At the HSE level, cobalt at the aluminum position in wurtzite AlN (space group P63mc, hexagonal) (charge -1, spin 3/2, about C3v symmetry, nucleus: N with 3 Al at 1.84 to 1.86 Å and 1 Co at 2.02 Å, 2.02 Å from the atom with the most spin, mean of 3 alike) shows a ¹⁴N isotropic hyperfine coupling constant of 3.35 MHz, a ¹⁴N anisotropic hyperfine constant b (A∥ = a + 2b) of 0.74 MHz, a ¹⁴N nuclear quadrupole coupling constant of 0.21 MHz, an EFG asymmetry (Vxx − Vyy)/Vzz of 0.52, an integrated spin magnetization in the atom's Voronoi volume of 0.060 electrons and a Ns↑ − Ns↓ in the atom's PAW sphere of 0.004 electrons.